Computed values

Compound; System; Functional; Remark; Ge 3d5/2 BE (vs. E_vac of the adsorbate-free surface, one-point calibration to experiment) [eV]; Ge 3d5/2 BE shift from the substrate signal [eV]
bare Ge(100), with buckled dimers (p(2×2)); "surface Ge atom (bonded to 3 Ge, and to Cl of the adsorbate; 0.5 Å below the adsorbate-free surface's top heavy atom) beside the adsorbed product of the step MoO2Cl2 → MoO2Cl* + Cl*, coverage 0.78 per nm²"; PBEsol ΔSCF on r2SCAN+rVV10 geometries; "its lab check passed, but had no case like this; a 3p hole stands in for the 3d one; the product may have lower forms"; 34.23; 0.41